{"compound": "HfSSe", "system": "I substituting for S in a sheet, dopant: I, 8.33%", "method": "PBEsol", "vertical height h between the lowest and highest atoms [Å]": 3.564, "average distance from the dopant site to its 3 nearest neighbors [Å]": 2.999, "relative variation of the area per atom [%]": 0.121}
{"compound": "Sb₆SeTe₈", "space_group": "P1", "method": "PBE+D3(BJ)", "lattice constant a [Å]": 4.245, "b-axis length [Å]": 10.20, "c-axis length [Å]": 11.23}
{"compound": "(101)-oriented θ-Al₂Cu surface", "space_group": "I4/mcm", "system": "film thickness 5.6 Å", "method": "WC", "workfunction [eV]": 4.48}
{"compound": "(101̄0)-oriented SiC surface", "space_group": "P6₃/mmc", "system": "film thickness 5.0 Å", "experiment": "SiC (alpha, P63mc): work function = 4.6 eV (300 K)", "method": "PBEsol", "remark": "doubtful", "workfunction [eV]": 5.84}
{"compound": "(112̄0)-oriented CdGePAs surface", "space_group": "R3m", "system": "film thickness 6.1 Å", "method": "PBEsol", "workfunction [eV]": 5.06}
{"compound": "HfMn3Fe3Si4Ge2", "space_group": "P1", "method": "PBEsol", "remark": "not the ground state", "mean bond length at the Si site for 6-fold coordination [Å]": 2.432}
{"compound": "W2MoSi3Ge3", "space_group": "C2", "method": "PET-MAD-S 1.6+D3(BJ) (machine-learned potential)", "bulk modulus B0 [GPa]": 187}
{"compound": "Ti₄IrNi₃Si₄", "space_group": "Pm", "system": "neutral Ir on the Ni site (site 3 of 3), pure-element reservoirs, 24-atom supercell", "method": "MACE-MPA-0 (machine-learned potential)", "formation energy [eV]": -0.51}